A neutral Hf monovacancy (site 1 of 3) in Hf3VC2As2 (P3m1) (32-atom simulation cell, with respect to the elemental phases) was studied in PBEsol, where its ΔEf equals 5.3 eV. A neutral Pt monovacancy (next to 12 Pt) in ScPt7 (Fm-3m) (Sc-rich case, periodic cell with 32 atoms) was studied in PET-OMat-S (machine-learned potential), where its ΔEf equals 0.7 eV. Within HSE06, a neutral Se monovacancy (site 2 of 4) in Pb6SSe4Te (P1) (36-atom simulation cell, with respect to the elemental phases) (remark: doubtful: it includes the strain energy of another functional's geometry) is found to have a ΔEf of 2.4 eV. A neutral Y monovacancy (site 2 of 2) in Y6Sb5Se (C2/m) (36-atom simulation cell, with respect to the elemental phases) was studied in HSE06 (remark: doubtful: it includes the strain energy of another functional's geometry), where its ΔEf equals 3.8 eV. Within PET-OMAD-S+D3(BJ) (machine-learned potential), a neutral Sn monovacancy (next to 4 S and 2 Se) in Sn4S3Se4Te (Pm) (24-atom simulation cell, with respect to the elemental phases) is found to have a ΔEf of 4.3 eV. Neutral interstitial N in Nb2RuPd5 (Pbam) (32-atom simulation cell, with respect to the elemental phases) was studied in r2SCAN+D3(BJ)-ATM, where its ΔEf equals 0.7 eV. A neutral Se antisite on the Te site in MgZnSeTe (R3m) (28-atom simulation cell, with respect to the elemental phases) was studied in PBEsol, where its ΔEf equals -0.9 eV. Within r²SCAN, a neutral Ru monovacancy (3-fold site) in TaRuB (Pmma) (36-atom simulation cell, with respect to the elemental phases) is found to have a ΔEf of 2.5 eV. Within SevenNet-l3i5 (machine-learned potential), a neutral Co-on-Al antisite in CoAlSi (F-43m) (24-atom cell, from the pure elements) is found to have a ΔEf of 1.3 eV. Within SCAN+rVV10, a neutral Ir antisite on the Rh site in La2Ir3RhSi4 (P-4m2) (40-atom simulation cell, with respect to the elemental phases) (remark: doubtful: it includes the strain energy of another functional's geometry) is found to have a ΔEf of 0.1 eV. A neutral Ta monovacancy in TaRu3 (P63/mmc) (Ru-rich case, periodic cell with 24 atoms) was studied in HSE06 (remark: doubtful: it includes the strain energy of another functional's geometry), where its ΔEf equals 3.7 eV. Within MACE-MPA-0+D3(BJ) (machine-learned potential), a neutral Se vacancy in SbSeCl (P21/m) (24-atom cell, from the pure elements) is found to have a ΔEf of 1.4 eV. A neutral native Cl interstitial in LaSeCl (Pnma) (24-atom simulation cell, with respect to the elemental phases) was studied in rSCAN (remark: doubtful: it includes the strain energy of another functional's geometry), where its ΔEf equals 2.0 eV. A neutral As-on-P antisite in Ga4PAs2Sb (Amm2) (32-atom cell, from the pure elements) was studied in HSE06 (remark: doubtful: it includes the strain energy of another functional's geometry), where its ΔEf equals 0.0 eV. Neutral interstitial O in CrRh7 (Fm-3m) (Rh-rich case, periodic cell with 32 atoms) was studied in PBEsol, where its ΔEf equals 0.9 eV. A neutral Ta monovacancy in K3ZrTa2O9 (P-3m1) (30-atom simulation cell, with respect to the elemental phases) was studied in r2SCAN+rVV10 (remark: doubtful: it includes the strain energy of another functional's geometry), where its ΔEf equals 20.4 eV.